Within HSE06+D3(BJ), an O vacancy near the interface of amorphous Al$_2$O$_3$ on one-layer WSe$_2$ (distance to interface 1 = 4.8 Å, in a-Al$_2$O$_3$, Al coordination number 3) (remark: one site in one model) is found to have a total spin magnetisation in charge state +1 of 1 Bohr magnetons, a shortest Al–Al internuclear distance across the vacancy with defect charge q = +1 of 3.06 angstrom and a largest Hirshfeld-projected spin on any one atom, an Al atom, charge state +1 of 0.33 Bohr magnetons.
HfO$_2$:N,H in the polar Pca21 orthorhombic phase, 3.12% N and 3.12% H anion-site substitution (tetragonal-phase-mediated homogeneous ferroelectric switching, Hf$_{32}$O$_{60}$N$_2$H$_2$ supercell, zero external stress) was studied in LDA (remark: the same calculation in r2SCAN+rVV10 missed its lab check; real films switch at far lower fields), where its forward intrinsic coercive field (maximum-slope estimate from the switching path) equals 17.0 MV/cm and its intrinsic coercive field from max. dE/dP along the path, backward switching equals 14.1 MV/cm.
Within PBEsol, the band of the antisymmetric C-H stretch of CH3 bonded to C (4 modes per cell) at the reacting site before the step O-H* + O-SiH2(NEt2)* → (O)2SiH2* + HNEt2 (earlier: SiH2(NEt2)2 binds at O-H and loses NEt2 as HNEt2) on OH-terminated amorphous InGaZnO$_4$ (6.9 OH nm⁻²) (in-plane cell area of 1.2 nm²) (remark: such values missed their lab check in r2SCAN+rVV10; one small patch, and a learned potential made the glass) is found to have a harmonic band position averaged over modes with intensities as weights of 3032 cm⁻¹.
Within RPBE//rev-vdW-DF2, SiBr$_3$CH$_3$* → SiBr$_2$CH$_3$* + Br* on the Si-terminated Mo$_5$Si$_3$(110) surface (remark: an adsorbed state has a lower form, perhaps behind a barrier; DFT didn't follow the whole path; the reactant is unbound in this method, so this means little) is found to have an activation barrier relative to the adsorbed reactant of 0.83 eV.
the reaction MoH2Cp2* → MoHCp2* + H* on Mo(111) was studied in rev-vdW-DF2 (remark: this method puts whole depositions too far uphill; an adsorbate's ring lies on the surface, and has nearly left its metal), where its surface reaction energy ΔE, each adsorbate in its own cell equals 0.04 eV.
Interstitial Mo in wurtzite GaN (P63mc) (charge +1, spin 1/2, about C3v symmetry, nucleus: N with 4 Ga at 1.93 to 2.07 Å and 1 Mo at 2.36 Å, 2.36 Å from the atom with the most spin, mean of 3 alike) was studied in PBEsol on HSE06 geometries, where its isotropic part of the nitrogen-14 hyperfine tensor equals -2.28 MHz, its axial part b of the ¹⁴N hyperfine interaction (A∥ = a$_{iso}$ + 2b) equals 0.52 MHz, its e²Qq/h (¹⁴N) equals 0.60 MHz and its N↑ − N↓ in the atom's Voronoi cell equals 0.011 electrons.
An O atom (bonded to 2 Ga and 1 Zn; 2.48 Å from the defect) at an O vacancy (charge 0; the missing O was bonded to 1 Ga and 3 Zn; nearest metals Ga at 1.4 Å, Zn at 1.7 Å, Zn at 1.8 Å, Zn at 2.5 Å and Zn at 3.5 Å) in amorphous mixed oxide of indium, gallium and zinc in the atomic proportions 1:3:6 was studied in r2SCAN (remark: not checked against measurements; a learned potential made the glass; with the core hole its sign may differ), where its O 1s binding energy shift in the initial-state approximation, relative to the O mean in the pristine film equals -0.53 eV and its O 1s binding energy shift without final-state effects, relative to the same atom in the absence of the defect equals -0.34 eV.
Within DD-PBE0 on HSE06 geometries, the $\mathrm{Sc_{Hf}}$-$\mathrm{Ta_{Hf}}$ complex in m-HfO$_2$ (charge +1, spin 1/2, about C1 symmetry, nucleus: O with 2 Hf at 2.14 to 2.24 Å and 1 Sc at 2.19 Å, with the most spin) is found to have a ¹⁷O hyperfine coupling (A$_{xx}$ + A$_{yy}$ + A$_{zz}$)/3 of -41.8 MHz, an anisotropic ¹⁷O hyperfine coupling constant b (A∥ = a + 2b) of -120 MHz, an eQV_zz/h at the ¹⁷O nucleus of -14.1 MHz and a N↑ − N↓ in the atom's Voronoi cell of 0.807 electrons.
An O atom (bonded to 1 In, 1 Ga and 1 Zn at 1.79 to 2.20 Å) in amorphous mixed oxide of indium, gallium and zinc in the atomic proportions 5:1:3 (undefected host, quenched structure no. 5) was studied in HSE06 on r2SCAN geometries (remark: such values missed their lab check; a learned potential made the glass), where its oxygen-17 quadrupolar coupling C_Q equals -5.24 MHz.
an antiparallel bilayer of MgCl$_2$ on PtS$_2$ halfway between AbC AcB and AbC BaC stacking (site letters run upward, cations lowercase and anions uppercase, layers constrained to equal in-plane lattice constants) was studied in LDA (remark: not checked against measurements), where its ΔE vs. AbC AcB stacking equals 12.69 meV per unit cell, its vertical distance between the nearest atomic planes of adjacent layers equals 3.087 angstrom and its potential step (top vacuum minus bottom vacuum) equals 176.9 mV.
the initial TS of acidic hydrolytic cleavage of the Si–N bond in SiF$_3$–NHSiF$_3$ (silicon nitride cluster model) by H$_3$O⁺ in aqueous solution (3 further explicit waters, etchant at 1 mol/L, associative path; at this point: Si-O forms) was studied in ωB97M-V/SMD//B3LYP-D4, where its Wiberg bond order (WBO) of the silicon–nitrogen bond to the leaving group equals 0.78, its IAO partial charge of the central Si equals 2.04 e, its leaving-nitrogen IAO charge equals -1.23 e and its WBI of the forming Si–O bond equals 0.21.
Within optB88-vdW//rev-vdW-DF2, the reaction NH* + O* → OH* + N* on Si-terminated CoSi2(111) precovered with 9.9 N per nm² (1.12 nm² cell) (remark: not checked against measurements; the surface itself rearranges; the layer rearranges into a higher form than its reference, and a lower one may exist; an adsorbed state may be short-lived; may include a further rebuilding of the surface) is found to have a surface reaction energy ΔE, each adsorbate in its own cell of -0.47 eV.